First-principles data

Calculations on Fe_{Ga} in β-Ga2O3 [C2/m] (at the 4i position with 6 O nearest neighbours at 2.00 Å on average) with DD-RSH-CAM yield a d_min(Fe–O), q = -1 of 2.02 angstrom and an off-center displacement of Fe (charge state -1) of 0.01 angstrom.